Calculations on the reaction O-H* + Ru(EtCp)(dmpd) → O-Ru(EtCp)* + Hdmpd (Ru(EtCp)(dmpd) = (2,4-dimethylpentadienyl)(ethylcyclopentadienyl)ruthenium) on β-Si<sub>3</sub>N<sub>4</sub>(0001) slab carrying 6.0 OH and 6.0 NH surface groups per nm² (1.50 nm² surface unit cell) with ωB97M-V//r2SCAN+rVV10 (remark: not checked against measurements; the slab has a lower form) yield a reaction energy to the adsorbed products, relative to the separated reactants of -0.41 eV, a reaction energy including product desorption, relative to the separated reactants of 1.17 eV and an energy of desorption of the volatile product of 1.58 eV.
Calculations on the gas-phase dissociative ionization e⁻ + GaMe(NMe3) → Ga(NMe3)⁺ + CH3 + 2 e⁻ with ωB97M-V//ωB97X-D3(BJ) (remark: not checked against measurements) yield a 0 K thermochemical limit for the reaction of 7.34 eV.
Calculations on wurtzite AlN with Zn on 8.33% of the cation sites and O on 8.33% of the anion sites (stress-free, one quasi-random Al44Zn4N44O4 cell, single domain) with HSE06 (remark: not checked against measurements) yield a stiffness coefficient C11 of 380 GPa, a stiffness coefficient C12 of 135 GPa, a stiffness coefficient C13 of 108 GPa, a stiffness coefficient C33 of 366 GPa and a stiffness coefficient C44 of 113 GPa.
With r2SCAN with HSE06 band edges, we obtain for interstitial Cr in α-quartz SiO2 (P3221) (remark: a lower state may be missing; less sure for a partly filled d or f shell; an unsure finite-size correction; the carriers may be the host's own; a charge may not be stable; the host's gap may be too narrow) a (2+/3+) level relative to the valence band maximum of 0.67 eV and a (2+/3+) level's depth below the conduction band minimum of 7.12 eV.
With r2SCAN ΔSCF on HSE06 geometries, we obtain for a Si atom (bonded to 4 Si at 2.40 to 2.50 Å; 1.9 Å into the Si from the interface) in a stack of (001)Si/Si<sub>4</sub>O<sub>5</sub>N<sub>2</sub> structure (remark: atoms' shifts narrowly missed their lab check; one small model of the interface; the frozen core made Si's shifts 12% too large in test molecules) a Si 2p chemical shift from the average binding energy in the bulk-like region of the elemental Si of 0.32 eV.
Calculations on Fe on Hf's site in monoclinic HfO2 (P21/c) (charge +1, spin 5/2, about C1 symmetry, nucleus: O with 1 Fe at 2.05 Å and 3 Hf at 2.10 to 2.22 Å, 2.05 Å from the atom with the most spin) with HSE06 yield a ¹⁷O principal hyperfine coupling constant (smallest in magnitude) of -9.97 MHz, a ¹⁷O HFC principal value A<sub>ii</sub> (second largest in magnitude) of -10.2 MHz, a principal component of A(¹⁷O) with the largest absolute value of -20.7 MHz and an A<sub>iso</sub>^core(¹⁷O) of 3.17 MHz.
With transition-state theory on rev-vdW-DF2//r2SCAN+rVV10, we obtain for tetrakis(dimethylamido)molybdenum adsorbed on amorphous MoO<sub>3</sub> with 4.1 OH/nm² (model of the native oxide on Mo) (at a gas pressure of 10 Pa, in a 1.46 nm² simulation cell) (remark: not checked against measurements; one patch of a glass that a learned potential made) a log10 of the equilibrium fractional coverage by the intact molecule at 250 °C, ignoring reactions of 0.0.
With r2SCAN on HSE06 geometries, we obtain for a B–vacancy defect pair (B<sub>Si</sub>–V<sub>C</sub>) in 4H-CSi (P6<sub>3</sub>mc) (4H polytype, charge 0, spin 1/2, on the hexagonal site of C and the quasi-cubic site of Si, about Cs symmetry, nucleus: Si with 4 C at 1.88 Å, 3.04 Å from the atom with the most spin, mean of 2 alike) a Voronoi atomic spin population ρ of 0.018 electrons.